Relaxed structures from a DFT study of the reaction Si-N-H* + BCl3 → Si-N-BCl2* + HCl (next cycle's ligand exchange; following N-H* + SiCl4 → N-SiCl3* + HCl and then N-SiCl3* + NH3 → N-SiCl2(NH2)* + HCl and then N-SiCl2(NH2)* + NH3 → N-SiCl(NH2)2* + HCl and then N-SiCl(NH2)2* + NH3 → N-Si(NH2)3* + HCl; the grafted Si is bonded to one NH of the surface) on β-Si3N4(0001) with 6.0 NH2 and 6.0 NH per nm²

They can include metastable forms, forms that only their symmetry keeps from distorting, and reference structures, such as a clean host or a free molecule. Many lattices were held, and may come from another functional. Learned potentials proposed many of the starting structures, and made any amorphous part.

A slab (1 B, 3 Cl, 50 H, 72 N and 46 Si atoms), relaxed in r2SCAN+rVV10 with the first 60 atoms held:
172
Lattice="13.1581 0 0 -6.5791 11.3953 0 0 0 25" pbc="T T F"
H 10.907 0.976 6
H 6.859 1.361 6
H 1.971 1.461 6
H 4.328 4.775 6
H 0.28 5.159 6
H 8.55 5.26 6
H -2.251 8.573 6
H 6.859 8.958 6
H 1.971 9.058 6
H 4.546 1.866 6.36
H -0.657 2.727 6.36
H 9.268 3.005 6.359
H -2.033 5.664 6.36
H 5.922 6.525 6.36
H 2.69 6.803 6.359
H 4.546 9.463 6.36
H -0.657 10.323 6.36
H -3.89 10.602 6.359
N 8.772 0 7.197
Si 10.487 0.212 7.197
Si 7.731 1.378 7.197
Si 1.52 2.207 7.197
N -0.203 2.392 7.197
N 4.609 2.426 7.197
N 8.752 2.779 7.197
N 2.193 3.798 7.197
Si 3.908 4.011 7.197
Si 1.152 5.177 7.197
Si 8.099 6.006 7.197
N -1.97 6.225 7.197
N 6.376 6.19 7.197
N 2.173 6.577 7.197
N -4.386 7.597 7.197
Si -2.672 7.809 7.197
Si 7.731 8.975 7.197
Si 1.52 9.804 7.197
N -0.203 9.989 7.197
N 4.609 10.023 7.197
N -4.406 10.375 7.197
N 4.386 0 8.649
N 10.985 1.02 8.649
N 1.97 1.372 8.649
N 6.782 1.406 8.649
Si 5.059 1.591 8.649
Si -1.152 2.42 8.649
Si 9.251 3.586 8.649
N -2.193 3.798 8.649
N 4.406 4.818 8.649
N 0.203 5.205 8.649
N 8.549 5.171 8.649
Si -1.52 5.39 8.649
Si 5.427 6.218 8.649
Si 2.672 7.384 8.649
N 4.386 7.597 8.649
N -2.173 8.617 8.649
N 1.97 8.969 8.649
N 6.782 9.003 8.649
Si 5.059 9.188 8.649
Si -1.152 10.017 8.649
Si -3.908 11.183 8.649
Si 10.491 0.201 10.103
Si 7.737 1.39 10.104
Si 1.506 2.207 10.104
N -0.22 2.393 10.096
N 4.619 2.414 10.097
N 8.759 2.792 10.095
N 2.193 3.798 10.133
Si 3.915 3.998 10.104
Si 1.157 5.186 10.101
Si 8.088 6.005 10.104
N -1.962 6.211 10.096
N 6.362 6.188 10.095
N 2.183 6.585 10.084
N -4.384 7.596 10.133
Si -2.663 7.798 10.104
Si 7.741 8.987 10.101
Si 1.502 9.804 10.1
N -0.221 9.989 10.093
N 4.619 10.011 10.094
N -4.399 10.39 10.095
N 2.192 11.393 10.132
Si 2.68 7.401 11.528
N 4.383 0.004 11.642
N 10.987 1.001 11.558
N 1.947 1.376 11.559
N 6.799 1.42 11.56
Si 5.082 1.588 11.56
Si -1.168 2.406 11.554
Si 9.24 3.598 11.561
N 4.414 4.799 11.561
N 0.213 5.225 11.558
N 8.527 5.174 11.56
Si -1.51 5.383 11.558
Si 5.422 6.203 11.556
N 4.394 7.597 11.64
N -2.164 8.598 11.56
N 1.944 8.965 11.551
N 6.799 9.015 11.557
Si 5.081 9.186 11.55
Si -1.166 10.01 11.554
Si -3.913 11.201 11.558
N 10.962 3.796 11.65
N -0.156 2.417 12.933
N 4.576 2.45 12.946
N 8.75 2.721 12.942
N -2.028 6.241 12.943
N 6.419 6.218 12.944
N 2.221 6.484 12.9
N -0.16 10.042 12.928
N 4.565 10.051 12.928
N -4.401 10.324 12.941
Si 10.479 0.228 13.027
Si 7.721 1.359 13.034
Si 1.539 2.2 13.029
Si 3.902 4.014 13.023
Si 1.151 5.144 13.014
Si 8.115 6.006 13.027
Si -2.679 7.824 13.025
Si 7.729 8.962 13.019
Si 1.53 9.82 13.012
N 2.196 3.788 13.174
N -4.387 7.597 13.187
N 2.197 11.391 13.184
H 3.027 6.353 13.517
H 4.171 1.815 13.636
H 9.499 2.686 13.635
H -2.496 5.611 13.599
H 6.073 6.886 13.633
H 4.205 9.419 13.637
H -3.646 10.281 13.627
H -0.496 10.724 13.61
H -0.559 2.995 13.665
H 1.846 7.853 13.95
N 1.963 8.811 14.329
N 10.923 1.11 14.442
N 6.737 1.263 14.441
N 2.095 1.392 14.442
N 8.685 5.175 14.426
N -2.222 8.724 14.425
N 6.721 8.931 14.438
N 4.316 4.919 14.451
N 0.268 5.261 14.482
H -0.612 5.755 14.52
H -1.236 8.937 14.517
H 1.803 0.441 14.611
H 11.912 1.254 14.597
H 6.083 2.002 14.65
H 8.38 4.223 14.578
H 5.306 5.091 14.585
H 6.156 9.765 14.559
H 0.379 4.58 15.221
H 10.49 0.736 15.28
H 7.187 0.899 15.272
H 2.093 1.946 15.29
H 3.914 4.5 15.288
H 8.67 5.71 15.285
H -2.594 8.36 15.294
H 7.265 8.759 15.277
H 1.453 6.507 15.531
H 4.654 8.808 15.811
H 3.04 6.499 15.9
Si 2.303 8.751 15.973
N 2.147 6.908 16.2
N 3.9 9.2 16.364
H 0.26 9.397 16.898
N 1.241 9.639 16.954
H 4.165 9.199 17.341
Cl 2.154 4.43 17.428
B 1.776 6.271 17.578
Cl -0.037 6.524 17.849
H 1.485 9.748 17.93
Cl 2.792 7.031 18.914

A slab (1 B, 3 Cl, 50 H, 72 N and 46 Si atoms), relaxed in r2SCAN+rVV10 with the first 60 atoms held:
172
Lattice="13.1581 0 0 -6.5791 11.3953 0 0 0 25" pbc="T T F"
H 10.907 0.976 6
H 6.859 1.361 6
H 1.971 1.461 6
H 4.328 4.775 6
H 0.28 5.159 6
H 8.55 5.26 6
H -2.251 8.573 6
H 6.859 8.958 6
H 1.971 9.058 6
H 4.546 1.866 6.36
H -0.657 2.727 6.36
H 9.268 3.005 6.359
H -2.033 5.664 6.36
H 5.922 6.525 6.36
H 2.69 6.803 6.359
H 4.546 9.463 6.36
H -0.657 10.323 6.36
H -3.89 10.602 6.359
N 8.772 0 7.197
Si 10.487 0.212 7.197
Si 7.731 1.378 7.197
Si 1.52 2.207 7.197
N -0.203 2.392 7.197
N 4.609 2.426 7.197
N 8.752 2.779 7.197
N 2.193 3.798 7.197
Si 3.908 4.011 7.197
Si 1.152 5.177 7.197
Si 8.099 6.006 7.197
N -1.97 6.225 7.197
N 6.376 6.19 7.197
N 2.173 6.577 7.197
N -4.386 7.597 7.197
Si -2.672 7.809 7.197
Si 7.731 8.975 7.197
Si 1.52 9.804 7.197
N -0.203 9.989 7.197
N 4.609 10.023 7.197
N -4.406 10.375 7.197
N 4.386 0 8.649
N 10.985 1.02 8.649
N 1.97 1.372 8.649
N 6.782 1.406 8.649
Si 5.059 1.591 8.649
Si -1.152 2.42 8.649
Si 9.251 3.586 8.649
N -2.193 3.798 8.649
N 4.406 4.818 8.649
N 0.203 5.205 8.649
N 8.549 5.171 8.649
Si -1.52 5.39 8.649
Si 5.427 6.218 8.649
Si 2.672 7.384 8.649
N 4.386 7.597 8.649
N -2.173 8.617 8.649
N 1.97 8.969 8.649
N 6.782 9.003 8.649
Si 5.059 9.188 8.649
Si -1.152 10.017 8.649
Si -3.908 11.183 8.649
Si 10.491 0.201 10.1
Si 7.736 1.389 10.103
Si 1.504 2.208 10.103
N -0.221 2.392 10.096
N 4.616 2.414 10.093
N 8.76 2.791 10.096
N 2.192 3.799 10.131
Si 3.913 3.998 10.102
Si 1.159 5.19 10.103
Si 8.087 6.01 10.101
N -1.96 6.213 10.095
N 6.361 6.188 10.094
N 2.182 6.591 10.095
N -4.385 7.599 10.129
Si -2.664 7.798 10.104
Si 7.74 8.988 10.101
Si 1.504 9.802 10.103
N -0.22 9.988 10.094
N 4.617 10.01 10.092
N -4.401 10.391 10.093
N 2.191 11.393 10.133
Si 9.252 3.611 11.548
Si 5.08 9.18 11.547
N 4.381 0.001 11.64
N 10.983 1.004 11.553
N 1.946 1.377 11.557
N 6.792 1.423 11.557
Si 5.071 1.587 11.553
Si -1.165 2.407 11.558
N -2.189 3.804 11.648
N 4.413 4.797 11.557
N 0.22 5.227 11.56
N 8.539 5.183 11.555
Si -1.5 5.392 11.559
Si 5.42 6.202 11.555
Si 2.672 7.399 11.554
N 4.39 7.594 11.644
N -2.168 8.6 11.558
N 1.947 8.97 11.563
N 6.798 9.014 11.555
Si -1.169 10.007 11.552
Si -3.916 11.2 11.555
N -0.163 2.417 12.941
N 4.551 2.442 12.937
N 8.752 2.731 12.923
N 6.426 6.218 12.936
N -2.01 6.258 12.94
N 2.2 6.515 12.946
N -0.162 10.035 12.929
N 4.559 10.049 12.919
N -4.404 10.322 12.936
Si 10.468 0.22 13.013
Si 7.715 1.376 13.023
Si 1.533 2.207 13.023
Si 3.896 4.018 13.019
Si 1.146 5.162 13.024
Si 8.121 6.011 13.022
Si -2.673 7.832 13.031
Si 7.726 8.96 13.02
Si 1.528 9.82 13.018
N 8.763 0.014 13.182
N 2.19 3.797 13.18
N -4.381 7.599 13.185
H 4.111 1.81 13.609
H -0.505 3.083 13.634
H -2.399 5.622 13.636
H 2.999 6.386 13.576
H 6.082 6.89 13.623
H 4.2 9.414 13.63
H -3.643 10.275 13.615
H -0.535 10.672 13.63
H 9.374 2.901 13.703
H 1.967 7.942 14.251
N 2.1 1.376 14.424
N 6.738 1.366 14.448
N 4.331 4.933 14.415
N 0.149 5.1 14.43
N 8.659 5.168 14.436
N -2.251 8.731 14.437
N 6.718 8.907 14.426
N 2.025 8.951 14.423
N 11.006 0.868 14.519
H 6.013 2.076 14.466
H 1.803 0.418 14.556
H 11.99 1.106 14.573
H 8.213 4.286 14.649
H 5.307 5.152 14.561
H -0.503 5.854 14.594
H 6.1 9.697 14.563
H -1.287 8.937 14.662
H 10.466 1.565 15.019
H 7.302 1.42 15.294
H 2.043 1.9 15.288
H 3.879 4.657 15.277
H 0.616 4.812 15.279
H 8.704 5.74 15.27
H -2.765 8.488 15.273
H 7.217 8.695 15.282
H 0.111 10.938 15.696
H 3.723 10.963 15.685
Si 1.872 9.389 16.056
N 0.42 10.22 16.346
N 3.342 10.414 16.499
H 4.082 9.743 16.722
H 1.541 7.222 16.895
N 2.147 8.019 17.037
Cl 8.974 1.588 17.123
H 0.244 10.527 17.295
B 9.889 0.047 17.689
H 2.261 8.183 18.029
Cl 11.639 0.476 18.095
Cl 2.447 10.684 19.138

A slab (1 B, 3 Cl, 50 H, 72 N and 46 Si atoms), relaxed in r2SCAN+rVV10 with the first 60 atoms held:
172
Lattice="13.1581 0 0 -6.5791 11.3953 0 0 0 25" pbc="T T F"
H 10.907 0.976 6
H 6.859 1.361 6
H 1.971 1.461 6
H 4.328 4.775 6
H 0.28 5.159 6
H 8.55 5.26 6
H -2.251 8.573 6
H 6.859 8.958 6
H 1.971 9.058 6
H 4.546 1.866 6.36
H -0.657 2.727 6.36
H 9.268 3.005 6.359
H -2.033 5.664 6.36
H 5.922 6.525 6.36
H 2.69 6.803 6.359
H 4.546 9.463 6.36
H -0.657 10.323 6.36
H -3.89 10.602 6.359
N 8.772 0 7.197
Si 10.487 0.212 7.197
Si 7.731 1.378 7.197
Si 1.52 2.207 7.197
N -0.203 2.392 7.197
N 4.609 2.426 7.197
N 8.752 2.779 7.197
N 2.193 3.798 7.197
Si 3.908 4.011 7.197
Si 1.152 5.177 7.197
Si 8.099 6.006 7.197
N -1.97 6.225 7.197
N 6.376 6.19 7.197
N 2.173 6.577 7.197
N -4.386 7.597 7.197
Si -2.672 7.809 7.197
Si 7.731 8.975 7.197
Si 1.52 9.804 7.197
N -0.203 9.989 7.197
N 4.609 10.023 7.197
N -4.406 10.375 7.197
N 4.386 0 8.649
N 10.985 1.02 8.649
N 1.97 1.372 8.649
N 6.782 1.406 8.649
Si 5.059 1.591 8.649
Si -1.152 2.42 8.649
Si 9.251 3.586 8.649
N -2.193 3.798 8.649
N 4.406 4.818 8.649
N 0.203 5.205 8.649
N 8.549 5.171 8.649
Si -1.52 5.39 8.649
Si 5.427 6.218 8.649
Si 2.672 7.384 8.649
N 4.386 7.597 8.649
N -2.173 8.617 8.649
N 1.97 8.969 8.649
N 6.782 9.003 8.649
Si 5.059 9.188 8.649
Si -1.152 10.017 8.649
Si -3.908 11.183 8.649
Si 10.489 0.201 10.097
Si 7.736 1.387 10.103
Si 1.505 2.207 10.104
N -0.221 2.392 10.096
N 4.618 2.413 10.096
N 8.759 2.79 10.095
N 2.192 3.798 10.131
Si 3.913 3.997 10.102
Si 1.158 5.188 10.102
Si 8.086 6.009 10.101
N -1.961 6.212 10.095
N 6.36 6.189 10.095
N 2.182 6.59 10.094
N -4.384 7.598 10.129
Si -2.663 7.798 10.103
Si 7.741 8.987 10.1
Si 1.503 9.801 10.104
N -0.22 9.986 10.095
N 4.618 10.012 10.091
N -4.399 10.39 10.094
N 2.191 11.391 10.129
N 10.98 1.008 11.548
Si 5.082 9.183 11.544
N 4.385 0.002 11.645
N 1.948 1.375 11.558
N 6.797 1.417 11.556
Si 5.079 1.587 11.558
Si -1.166 2.409 11.558
Si 9.243 3.607 11.55
N 4.409 4.801 11.558
N 0.215 5.221 11.557
N 8.532 5.182 11.556
Si -1.505 5.387 11.557
Si 5.416 6.205 11.555
Si 2.669 7.399 11.553
N 4.388 7.598 11.648
N -2.169 8.599 11.558
N 1.945 8.968 11.563
N 6.798 9.01 11.553
Si -1.166 10.006 11.557
Si -3.912 11.2 11.556
N 10.962 3.8 11.651
N -0.165 2.414 12.943
N 4.57 2.451 12.942
N 8.727 2.736 12.927
N 6.419 6.22 12.939
N -2.018 6.254 12.936
N 2.195 6.507 12.94
N -0.163 10.021 12.938
N 4.568 10.061 12.912
N -4.404 10.32 12.935
Si 10.46 0.226 13.003
Si 7.708 1.367 13.034
Si 1.532 2.2 13.027
Si 3.896 4.015 13.017
Si 1.142 5.152 13.021
Si 8.114 6.008 13.022
Si -2.682 7.826 13.024
Si 7.725 8.959 13.018
Si 1.529 9.818 13.023
N 8.764 0.007 13.166
N 2.191 3.791 13.179
N 8.771 7.595 13.185
H 4.166 1.817 13.633
H -0.501 3.09 13.63
H -2.4 5.618 13.636
H 2.992 6.382 13.571
H 6.075 6.893 13.625
H 4.226 9.416 13.619
H -3.657 10.289 13.629
H -0.51 10.694 13.623
H 9.357 2.898 13.703
H 1.887 7.926 14.223
N 2.09 1.373 14.435
N 4.323 4.93 14.428
N 0.144 5.096 14.426
N 8.649 5.173 14.442
N -2.236 8.722 14.43
N 2.017 8.925 14.416
N 6.718 8.934 14.433
N 10.971 0.893 14.511
N 6.76 1.288 14.453
H 1.763 0.427 14.582
H 11.931 1.206 14.589
H 5.307 5.137 14.55
H -0.492 5.865 14.584
H -1.251 8.911 14.563
H 6.21 9.8 14.573
H 6.08 1.994 14.684
H 8.199 4.294 14.66
H 10.365 1.491 15.057
H 7.141 0.791 15.251
H 2.008 1.908 15.291
H 3.928 4.553 15.281
H 0.621 4.84 15.28
H 8.678 5.76 15.267
H -2.671 8.409 15.288
H 7.249 8.743 15.277
H 4.06 10.822 15.551
H 4.561 9.312 16.001
Si 2.231 9.288 16.058
N 3.895 10.048 16.257
H 2.477 6.954 16.367
N 1.207 10.498 16.676
N 2.18 7.788 16.856
H 0.257 10.237 16.904
Cl 6.276 10.889 17.373
H 1.583 11.13 17.375
B 4.438 10.662 17.607
H 2.424 7.743 17.835
Cl 10.212 0.926 17.868
Cl 4.088 9.534 19.019

A slab (1 B, 2 Cl, 49 H, 72 N and 46 Si atoms), relaxed in r2SCAN+rVV10 with the first 60 atoms held:
170
Lattice="13.1581 0 0 -6.5791 11.3953 0 0 0 25" pbc="T T F"
H 10.907 0.976 6
H 6.859 1.361 6
H 1.971 1.461 6
H 4.328 4.775 6
H 0.28 5.159 6
H 8.55 5.26 6
H -2.251 8.573 6
H 6.859 8.958 6
H 1.971 9.058 6
H 4.546 1.866 6.36
H -0.657 2.727 6.36
H 9.268 3.005 6.359
H -2.033 5.664 6.36
H 5.922 6.525 6.36
H 2.69 6.803 6.359
H 4.546 9.463 6.36
H -0.657 10.323 6.36
H -3.89 10.602 6.359
N 8.772 0 7.197
Si 10.487 0.212 7.197
Si 7.731 1.378 7.197
Si 1.52 2.207 7.197
N -0.203 2.392 7.197
N 4.609 2.426 7.197
N 8.752 2.779 7.197
N 2.193 3.798 7.197
Si 3.908 4.011 7.197
Si 1.152 5.177 7.197
Si 8.099 6.006 7.197
N -1.97 6.225 7.197
N 6.376 6.19 7.197
N 2.173 6.577 7.197
N -4.386 7.597 7.197
Si -2.672 7.809 7.197
Si 7.731 8.975 7.197
Si 1.52 9.804 7.197
N -0.203 9.989 7.197
N 4.609 10.023 7.197
N -4.406 10.375 7.197
N 4.386 0 8.649
N 10.985 1.02 8.649
N 1.97 1.372 8.649
N 6.782 1.406 8.649
Si 5.059 1.591 8.649
Si -1.152 2.42 8.649
Si 9.251 3.586 8.649
N -2.193 3.798 8.649
N 4.406 4.818 8.649
N 0.203 5.205 8.649
N 8.549 5.171 8.649
Si -1.52 5.39 8.649
Si 5.427 6.218 8.649
Si 2.672 7.384 8.649
N 4.386 7.597 8.649
N -2.173 8.617 8.649
N 1.97 8.969 8.649
N 6.782 9.003 8.649
Si 5.059 9.188 8.649
Si -1.152 10.017 8.649
Si -3.908 11.183 8.649
Si 10.492 0.2 10.102
Si 7.737 1.386 10.104
Si 1.504 2.207 10.102
N -0.221 2.392 10.096
N 4.619 2.413 10.096
N 8.76 2.79 10.094
N 2.192 3.798 10.13
Si 3.914 3.997 10.102
Si 1.16 5.189 10.101
Si 8.086 6.011 10.099
N -1.961 6.212 10.095
N 6.361 6.189 10.094
N 2.183 6.59 10.094
N -4.385 7.599 10.129
Si -2.664 7.799 10.102
Si 7.739 8.988 10.102
Si 1.505 9.802 10.103
N -0.219 9.989 10.093
N 4.619 10.01 10.095
N -4.4 10.391 10.095
N 2.193 11.392 10.131
Si 9.244 3.607 11.547
N 4.382 0.004 11.645
N 10.986 1.003 11.556
N 1.948 1.375 11.557
N 6.798 1.416 11.557
Si 5.08 1.588 11.559
Si -1.165 2.406 11.558
N 4.41 4.8 11.556
N 0.217 5.221 11.554
N 8.539 5.183 11.55
Si -1.504 5.387 11.555
Si 5.417 6.203 11.554
Si 2.671 7.401 11.554
N 4.389 7.597 11.649
N -2.169 8.602 11.554
N 1.945 8.97 11.561
N 6.798 9.011 11.557
Si 5.08 9.184 11.554
Si -1.167 10.011 11.551
Si -3.915 11.199 11.558
N -2.194 3.799 11.652
N -0.159 2.428 12.942
N 4.576 2.454 12.944
N 8.723 2.741 12.925
N 6.423 6.209 12.936
N -2.014 6.255 12.935
N 2.195 6.509 12.94
N -0.163 10.033 12.928
N 4.574 10.059 12.93
N -4.409 10.323 12.94
Si 10.472 0.225 13.023
Si 7.714 1.365 13.034
Si 1.538 2.206 13.021
Si 3.901 4.02 13.019
Si 1.146 5.154 13.016
Si 8.118 6.009 13.014
Si -2.68 7.827 13.017
Si 7.722 8.96 13.025
Si 1.528 9.82 13.021
N 8.771 0.007 13.176
N 2.196 3.794 13.175
N -4.383 7.596 13.182
H 4.166 1.821 13.631
H -0.471 3.149 13.597
H -2.405 5.62 13.631
H 2.99 6.388 13.575
H 6.088 6.895 13.615
H -3.656 10.287 13.629
H -0.516 10.695 13.618
H 9.376 2.882 13.686
H 4.264 9.432 13.669
H 1.904 7.919 14.211
N 2.101 1.38 14.428
N 4.32 4.938 14.425
N 0.142 5.075 14.415
N 8.655 5.171 14.436
N -2.225 8.724 14.425
N 1.98 8.92 14.41
N 6.73 8.86 14.433
N 10.986 0.957 14.501
N 6.772 1.294 14.46
H 11.899 1.399 14.481
H -1.231 8.879 14.545
H 1.776 0.433 14.573
H 8.202 4.289 14.637
H 5.3 5.139 14.576
H -0.504 5.834 14.585
H 6.073 1.983 14.684
H 6.053 9.577 14.651
H 10.325 1.521 15.018
H 7.134 0.774 15.252
H 2.038 1.924 15.28
H 3.863 4.635 15.277
H 0.618 4.804 15.266
H 8.658 5.758 15.261
H -2.636 8.37 15.28
H 7.208 8.549 15.268
H 4.169 10.778 15.78
Si 2.336 9.29 16.023
N 3.896 9.93 16.287
H 0.154 10.032 16.58
N 1.118 10.333 16.645
H 3.387 7.346 16.826
N 2.443 7.719 16.839
B 1.472 6.811 17.21
Cl -0.254 7.22 17.248
H 4.256 9.956 17.231
H 1.277 10.769 17.544
Cl 1.906 5.144 17.68

A slab (1 B, 2 Cl, 49 H, 72 N and 46 Si atoms), relaxed in r2SCAN+rVV10 with the first 60 atoms held:
170
Lattice="13.1581 0 0 -6.5791 11.3953 0 0 0 25" pbc="T T F"
H 10.907 0.976 6
H 6.859 1.361 6
H 1.971 1.461 6
H 4.328 4.775 6
H 0.28 5.159 6
H 8.55 5.26 6
H -2.251 8.573 6
H 6.859 8.958 6
H 1.971 9.058 6
H 4.546 1.866 6.36
H -0.657 2.727 6.36
H 9.268 3.005 6.359
H -2.033 5.664 6.36
H 5.922 6.525 6.36
H 2.69 6.803 6.359
H 4.546 9.463 6.36
H -0.657 10.323 6.36
H -3.89 10.602 6.359
N 8.772 0 7.197
Si 10.487 0.212 7.197
Si 7.731 1.378 7.197
Si 1.52 2.207 7.197
N -0.203 2.392 7.197
N 4.609 2.426 7.197
N 8.752 2.779 7.197
N 2.193 3.798 7.197
Si 3.908 4.011 7.197
Si 1.152 5.177 7.197
Si 8.099 6.006 7.197
N -1.97 6.225 7.197
N 6.376 6.19 7.197
N 2.173 6.577 7.197
N -4.386 7.597 7.197
Si -2.672 7.809 7.197
Si 7.731 8.975 7.197
Si 1.52 9.804 7.197
N -0.203 9.989 7.197
N 4.609 10.023 7.197
N -4.406 10.375 7.197
N 4.386 0 8.649
N 10.985 1.02 8.649
N 1.97 1.372 8.649
N 6.782 1.406 8.649
Si 5.059 1.591 8.649
Si -1.152 2.42 8.649
Si 9.251 3.586 8.649
N -2.193 3.798 8.649
N 4.406 4.818 8.649
N 0.203 5.205 8.649
N 8.549 5.171 8.649
Si -1.52 5.39 8.649
Si 5.427 6.218 8.649
Si 2.672 7.384 8.649
N 4.386 7.597 8.649
N -2.173 8.617 8.649
N 1.97 8.969 8.649
N 6.782 9.003 8.649
Si 5.059 9.188 8.649
Si -1.152 10.017 8.649
Si -3.908 11.183 8.649
Si 10.493 0.201 10.104
Si 7.738 1.387 10.103
Si 1.504 2.208 10.102
N -0.221 2.391 10.096
N 4.62 2.415 10.096
N 8.76 2.79 10.094
N 2.193 3.798 10.13
Si 3.914 3.998 10.102
Si 1.16 5.188 10.1
Si 8.085 6.008 10.101
N -1.962 6.211 10.095
N 6.36 6.189 10.095
N 2.182 6.59 10.095
N -4.385 7.597 10.13
Si -2.664 7.798 10.101
Si 7.74 8.986 10.099
Si 1.505 9.802 10.105
N -0.219 9.989 10.091
N 4.619 10.01 10.095
N -4.4 10.389 10.093
N 2.194 11.392 10.132
Si -1.167 10.012 11.548
N 4.384 0.007 11.638
N 10.988 1 11.561
N 1.947 1.374 11.556
N 6.8 1.418 11.558
Si 5.082 1.59 11.558
Si -1.165 2.405 11.56
Si 9.244 3.604 11.55
N 4.411 4.799 11.558
N 0.216 5.217 11.553
N 8.534 5.178 11.554
Si -1.504 5.385 11.555
Si 5.416 6.204 11.556
Si 2.667 7.4 11.556
N -2.168 8.603 11.552
N 1.943 8.969 11.565
N 6.798 9.01 11.554
Si 5.078 9.182 11.552
Si -3.911 11.201 11.552
N 10.964 3.797 11.652
N 4.387 7.596 11.651
N -0.16 2.424 12.945
N 4.58 2.454 12.945
N 8.736 2.73 12.929
N 6.424 6.218 12.938
N -2.013 6.255 12.934
N 2.188 6.504 12.936
N -0.167 10.039 12.923
N 4.576 10.056 12.928
N -4.396 10.32 12.933
Si 10.474 0.222 13.03
Si 7.719 1.357 13.03
Si 1.538 2.202 13.022
Si 3.9 4.019 13.021
Si 1.145 5.148 13.014
Si 8.12 6.008 13.018
Si -2.675 7.828 13.017
Si 7.734 8.959 13.011
Si 1.521 9.813 13.03
N 2.196 3.79 13.175
N -4.381 7.596 13.183
N 2.195 11.392 13.182
H 4.175 1.82 13.635
H -0.467 3.151 13.595
H -2.41 5.622 13.629
H 2.969 6.409 13.591
H 6.077 6.882 13.63
H -3.638 10.277 13.616
H -0.52 10.697 13.618
H 9.441 2.8 13.656
H 4.276 9.432 13.672
H 1.777 7.909 14.237
N 2.105 1.374 14.426
N 4.324 4.933 14.43
N 0.139 5.064 14.411
N 8.667 5.173 14.433
N -2.229 8.729 14.423
N 1.92 8.902 14.429
N 6.74 8.931 14.437
N 10.971 0.971 14.501
N 6.762 1.279 14.454
H 11.851 1.47 14.518
H 6.16 9.755 14.545
H 1.792 0.423 14.563
H 8.27 4.26 14.61
H 5.307 5.113 14.583
H -0.511 5.818 14.583
H -1.238 8.89 14.554
H 6.103 2.012 14.672
H 10.28 1.381 15.112
H 7.221 0.885 15.268
H 2.036 1.911 15.282
H 3.865 4.621 15.277
H 0.61 4.786 15.263
H 8.655 5.739 15.272
H -2.643 8.374 15.276
H 7.298 8.788 15.273
H 4.318 10.667 15.855
Si 2.457 9.24 16.006
H 4.803 9.109 16.133
N 4.055 9.776 16.277
H 0.448 10.317 16.596
N 1.446 10.438 16.695
N 2.462 7.652 16.798
H 3.383 7.249 16.927
Cl -0.27 7.341 17.096
B 1.424 6.818 17.159
H 1.67 10.768 17.623
Cl 1.732 5.155 17.726
